Calculated properties

InGaZnO4 (amorphous), Zn atom (bonded to 4 O; 2.56 Å from the defect) at interstitial H (charge +1; as a hydroxyl; nearest metals Zn at 2.3 Å, Zn at 2.6 Å, Zn at 2.6 Å, Zn at 2.7 Å and Ga at 2.8 Å) | LAK on r²SCAN geometries (remark: such values missed their lab check; a learned potential made the glass) | QCC C_Q for Zn-67: 27.4 MHz